Computed values

Crystal & Space group & Method & Electron effective mass [electron masses] \\
\hline
B$_4$CeO$_{12}$V$_3$ & R32, No. 155 & r2SCAN+U & 36.00 \\
Dion–Jacobson layered perovskite Nb$_3$O$_{10}$Pb$_2$Rb & - & r²SCAN & 0.47 \\
ScNbNi2Sn2 & Pmn21 & r²SCAN & 0.80 \\
olivine-type Al$_2$MgS$_4$ & - & r²SCAN & 0.70 \\